DFT results

PBEsol predicts that the band of the Si-O stretch of O bonded to Ru and Si (one mode per cell) at the reacting site before the step O-Ru(C5H5)* + HCOOH → O-Ru(O2CH)* + CpH (earlier: RuCp2 binds at O-H and loses Cp as CpH) on (101) surface of α-cristobalite SiO₂ with 4.9 Q³ silanols/nm² (1.6 nm² cell) (remark: such values missed their lab check in r2SCAN+rVV10) has a harmonic wavenumber of 991 cm-1.